Computed values

We ran r²SCAN on Se substituting for S in Np4SO3 (Pm-3m) (1 in 4) (remark: doubtful: it includes the strain energy of another functional's geometry) and found that its substitutional energy is 2.01 eV. When In incorporated on the Cd sublattice in cubic rubidium cadmium trifluoride (1 out of 7) is calculated with r²SCAN, the substitutional energy is 0.54 eV. We ran HSE on Ba incorporated on the Ca sublattice in Ca$_2$Cu$_3$O$_5$ (#65) (1 out of 8) and found that its substitutional energy is 1.01 eV. We ran MACE-MPA-0 (machine-learned potential) on Zr substituting for Nb in Nb2Ni (I4/mcm) (1 in 16) and found that its substitutional energy is -0.11 eV.